Calculated properties

Sc2Se (space group P-3m1), P substituting for Se, 1 in 9; HSE; density of states within about 0.4 eV of the Fermi energy: 0.842 states/eV per atom
NiAs-type niobium monosulfide, Te_S center, on 1 of 18 sublattice sites; r²SCAN; density of states within about 0.4 eV of the Fermi energy: 0.609 states/eV per atom
rhombohedral Co2VSi3 (space group #160), Fe_Co center (next to 5 Si and 3 V), on 1 of 8 sublattice sites; r2SCAN+rVV10; energy of substitution: 0.85 eV
NaTbSe2 (space group R-3m); r²SCAN; total magnetic moment per atom: 1.50 Bohr magnetons per atom
rhombohedral CoB2SnO6 (space group #148), P_O center, on 1 of 18 sublattice sites; GGA-PBEsol; total spin magnetic moment of the cell: 8 μ_B; largest local magnetic moment (spin contribution): 2.580 μ_B
tetragonal TiZnBaSe4(100) (space group #125), 12.2-Å-thick slab; vdW-DF-cx; ionization potential (IP): 5.78 eV
1T-platinum diselenide, N_i[0] center, 27-atom supercell; vdW-DF-C09; density of states within about 0.4 eV of the Fermi energy: 0.233 states/eV per atom
TiV2Ir (space group Ama2), (110) surface, 9.8 Å film; PET-OMAD-S (machine-learned potential); surface energy: 2.89 J m⁻²
trigonal FeC6Sn2N6 (space group #147), atomically thin sheet, 2-layer slab; rVV10; electron band mass: 3.61 mₑ
In3Au4Pd2, thin film exposing the (001) face, thickness t ≈ 8 Å (ordered-cell indices), Ag substitution at the outermost In sites; BEEF-vdW; calculated band gap E_g: 0.00 eV
Mg2Cd5S5Se2 (space group Cm), neutral Mg vacancy (next to 3 S and 1 Se), 28-atom cell; HSE (remark: doubtful: the moment doesn't fit the electron count, so bands are partly filled on this k-mesh); calculated largest energy gap near the Fermi level: 1.206 eV; calculated energy separation between the highest filled and lowest empty states: 0.000 eV; total spin magnetic moment of the cell: 1 μ_B; largest local magnetic moment (spin contribution): 0.314 μ_B
orthorhombic GaPdMg3 (space group #59); HSE (remark: doubtful: it includes the strain energy of another functional's geometry); E_f: -0.45 eV/atom
A15 AlMo3 (space group #223), Bi_Mo center, dopant: Bi, 4.17%; HSE; density of states within about 0.4 eV of the Fermi energy: 0.401 states/eV per atom
trigonal VMnKF6(11-20) (space group #149), 5.5-Å-thick slab; r2SCAN+rVV10; ionization potential (IP): 4.71 eV
triclinic AlGa2B3As6 (space group #1), Te_As center (site 5 of 6), on 1 of 24 sublattice sites; r2SCAN+D3(BJ)+SOC (remark: doubtful: it includes the strain energy of another functional's geometry); energy of substitution: 1.70 eV
monoclinic ordered In0.625Ga0.375Te0.5Se0.5 (space group #8); HSE06+D3(BJ); calculated band gap E_g: 0.92 eV
tetragonal Ir2MgO6(001) (space group #136), 13.9-Å-thick slab; GGA-PBEsol; work function: 5.79 eV
orthorhombic CuAuBa2 (space group #38); HSE03; calculated band gap E_g: 0.00 eV
tetragonal K4H3F (space group #139), V_K[0] center (next to 2 F and 4 H), 32-atom supercell; r²SCAN (remark: doubtful); total spin magnetic moment of the cell: 0.999 μ_B
monoclinic AlCu4WTi2(010) (space group #11), 5.0-Å-thick slab; HSE; calculated band gap E_g: 0.00 eV
Sc2AsO (space group R-3m), Ge substituting for As, 1 in 7; vdW-DF-cx; density of states within about 0.4 eV of the Fermi energy: 0.397 states/eV per atom
monoclinic ordered H3In0.5Ga0.5NF3 (space group #8); r²SCAN; calculated band gap E_g: 5.59 eV
tetragonal TiScSi(001) (space group #129), 14.3-Å-thick slab; optPBE-vdW; calculated band gap E_g: 0.00 eV
cubic RhAsTe(001) (space group #198), 12.3-Å-thick slab; GGA-PBEsol; ionization potential (IP): 4.80 eV
hexagonal Cu2Mg (space group #194); r²SCAN; density of states within about 0.4 eV of the Fermi energy: 0.361 states/eV per atom
monoclinic In3Rh7(100) (space group #12), 13.7-Å-thick slab; r2SCAN+D3(BJ)+SOC; work function: 4.66 eV
Cs3Te2Se2 (space group P-1), (110) surface, 8.8 Å film; GGA-PBEsol; E_vac − E_CBM: 2.28 eV
cubic Ag7Au (space group #225), Pt_Ag center (next to 12 Ag), on 1 of 28 sublattice sites; HSEsol; density of states within about 0.4 eV of the Fermi energy: 0.219 states/eV per atom
In2PbF4, sheet; DFT-LDA; ionization potential (IP): 5.47 eV
tetragonal GaAg3Mg4 (space group #123); SevenNet-l3i5 (machine-learned potential); average volume per atom: 18.8 A^3/atom
tetragonal Ga5AlSr (space group #99); MACE-MPA-0 (machine-learned potential); highest phonon frequency at q = 0 for the cell used in the calculation: 282.7 1/cm
cubic Co2Ta (space group #227), Pd_Ta center, on 1 of 8 sublattice sites; r²SCAN (remark: doubtful: it includes the strain energy of another functional's geometry); energy of substitution: -0.44 eV